DFT results

Within revPBE, body-centered tetragonal ZnO is found to have an energy difference ΔE with respect to the wurtzite phase of 33.49 meV atom⁻¹. ordered Hf0.25Zr0.75S2 (C2/c) was studied in PBE, where its conduction-band effective mass equals 0.76 m0. Within PBEsol, Nb2MoVO8 (Pm) (remark: doubtful) is found to have a maximum atom-resolved spin moment of 1.360 μB. Within PBE+D3(BJ), ordered MoS0.25Se0.75Te (P3m1) (+1.6% equibiaxial strain in (0001), other strain components zero) is found to have a mean nearest-neighbor separation of 2.599 Å, a minimum distance from Se to its nearest neighbors of 2.548 Å and a longest center-to-vertex distance in the Se coordination polyhedron of 2.558 Å. LaAg2 (P6/mmm) was studied in PBEsol, where its E_f equals -0.27 eV atom⁻¹. A 2D sheet of InS (in the unit cell of InSe) was studied in PBEsol, where its conduction band minimum below the vacuum level equals 5.16 eV. Zr2PtNi (Amm2) (+1.5% equibiaxial strain in (001), other strain components zero) was studied in PBEsol, where its mean density of states in a window of roughly ±0.2 eV centred on E_F equals 0.656 states/eV per atom, its mean Fermi speed equals 3.326 10⁵ m/s, its E(ε) − E(0) equals 8.730 meV atom⁻¹ and its average in-plane stress (tensile positive) equals 5.149 GPa. Co8GeN (P-42m) was studied in PBEsol (remark: doubtful), where its net magnetic moment μ equals 0.80 μB per atom. Within MACE-MPA-0 (machine-learned potential), ordered BaZr0.5Ti0.5O3 (Pmm2) (at 12 gigapascals) is found to have a volume of 13.4 Å3/atom. Within PBEsol+D3, GaAl2P3 (P3m1) (biaxial ε_∥ = -2.4%, (0001) plane) is found to have a conduction-band effective mass of 0.32 m0. full-Heusler Co2FeGa was studied in PBEsol, where its bulk modulus K equals 216 GPa. Within PET-OMat-S (machine-learned potential), TiTaGe2Si2 (F222) (-0.75% axial strain in the [100] direction) is found to have a volume of 15.3 Å3/atom. zinc-blende SiGe (F-43m) was studied in PBEsol, where its computed smallest valence-to-conduction band gap at the same k-point equals 1.638 eV. Fe3CoNi2 (C2/m) was studied in PBE, where its a-axis lattice constant equals 7.861 Å, its unit cell dimension b equals 3.603 Å, its lattice parameter c equals 10.03 Å, its density ρ equals 8.399 g/cm^3, its mean nearest-neighbor separation equals 2.497 Å and its interaxial angle β in the conventional cell equals 106.8 degrees. Within SevenNet-l3i5+D3(BJ) (machine-learned potential), Al4Te2SeS (P3m1) is found to have a lowest zone-centre optic mode frequency (negative when imaginary) of 16.55 cm⁻¹. Ba2ZrNbO6 (P4/mmm) was studied in PBE, where its mean density of states in a window of roughly ±0.2 eV centred on E_F equals 0.263 states/eV per atom. Within r2SCAN0, CrF2 (P21/c) (+2.4% biaxial strain in the (100) plane, other dimensions held) is found to have a net magnetic moment μ of 1.33 μB per atom. CrNbCN (R3m) was studied in PBEsol, where its volume equals 9.7 Å3/atom. Within PBE, Al3B5As8 (Pm) is found to have a volume of 17.3 Å3/atom. Within MACE-MPA-0 (machine-learned potential), TaW7 (Cmmm) is found to have a G_H of 136.5 GPa, an E_Hill of 362.7 GPa, a VRH Poisson's ratio of 0.328, a longitudinal wave velocity of the polycrystalline aggregate of 5.344 km/s, a v_t (polycrystal) of 2.702 km/s and a Debye temperature Θ_D from the average sound velocity of 355.7 K. Within rev-vdW-DF2, Ca3SnI8 (P3m1) (biaxial ε_∥ = -1%, (0001) plane) is found to have an E(ε) − E(0) of 0.866 meV atom⁻¹ and an average in-plane stress (tensile positive) of -0.341 GPa. Within HSE06, CdPbSSe (R3m) (biaxial ε_∥ = +1.6%, (0001) plane) is found to have a computed smallest valence-to-conduction band gap at the same k-point of 1.324 eV. Within PBEsol, InSbPAs (Pmm2) is found to have an a-axis lattice constant of 3.981 Å, a unit cell dimension b of 5.544 Å, a lattice parameter c of 4.068 Å, a density ρ of 6.334 g/cm^3, a mean nearest-neighbor separation of 2.705 Å and a minimum distance from P to its nearest neighbors of 2.713 Å. ordered In0.2Ga0.6Al0.2Sb (R3m) (biaxial ε_∥ = -1%, (0001) plane) was studied in PBE, where its E(ε) − E(0) equals 2.084 meV atom⁻¹ and its average in-plane stress (tensile positive) equals -1.021 GPa. Cs3YV2O8 (P-3m1) was studied in PBE+U, where its volume equals 20.0 Å3/atom. YSeH (P-6m2) (+1.2% axial strain in the [11-20] direction) was studied in PET-OMAD-S+D3(BJ) (machine-learned potential) (remark: without LO-TO splitting), where its highest-frequency Γ mode without LO–TO splitting equals 1137 cm⁻¹. Within HSE06@PBE, a 2D sheet of TlI (+2% equibiaxial in-plane strain) is found to have a conduction band minimum below the vacuum level of 2.52 eV. Within LDA, BiScAl2O6 (I-42m) (at 8 gigapascals) is found to have a computed smallest valence-to-conduction band gap at the same k-point of 2.775 eV. WTiV2O8 (Pm) ([010]–[001] shear strain: +3.6%) was studied in PBE, where its mean density of states in a window of roughly ±0.4 eV centred on E_F equals 0.388 states/eV per atom, its spin polarisation near the Fermi level equals 69.42 %, its maximum atom-resolved spin moment equals 1.543 μB, its E(ε) − E(0) equals 4.522 meV atom⁻¹ and its shearing stress equals 3.752 GPa. CO2 (Pccn) was studied in HSE06@PBE, where its computed smallest valence-to-conduction band gap at the same k-point equals 8.170 eV. Within PBE+U, Sr5V2InO10 (I4/mmm) is found to have a volume of 14.5 Å3/atom. Within PBE, BaAl2TiO6 (P4/mmm) (in the unit cell of BaAl2ZrO6) is found to have a mean nearest-neighbor separation of 2.012 Å and an average distance from the Ti site to its 12 nearest neighbors of 2.533 Å.